Within DFT (r2SCAN), La₂ScInO (P4/mmm) is found to have a DOS(EF) of 0.78 per eV per atom.
CH₃EuO₇S (P4₁) was studied in r²SCAN+rVV10, where its mean net atomic charge of Eu from Bader analysis equals 2.26 e, its mean net atomic charge of H from Bader analysis equals 0.46 e, its mean net atomic charge of C from Bader analysis equals 1.68 e, its mean net atomic charge of S from Bader analysis equals 4.13 e and its mean net atomic charge of O from Bader analysis equals -1.35 e.
Within DFT (r2SCAN), PdTl₂ (I4/mcm) is found to have an interband ε2 at 0.5 eV of 67, an interband ε2 at 0.75 eV of 75, an interband ε2 at 1 eV of 65, an interband ε2 at 1.25 eV of 47, an interband ε2 at 1.5 eV of 37 and an interband ε2 at 2 eV of 16.
Mg₂Zn₃Ga₈ (C2/m) was studied in DFT (r2SCAN), where its Vzz(Mg) equals -0.45 ×10²¹ V/m², its η of the EFG at Mg equals 0.91, its Mg NQCC (absolute value) equals 2.14 MHz and its highest nuclear quadrupole resonance frequency of magnesium equals 0.575 MHz.